Calculated properties

At the r2SCAN level, F₇Na₂NiV (110) (space group Imma) (remark: may be polar) shows a surface energy of 0.63 J/m².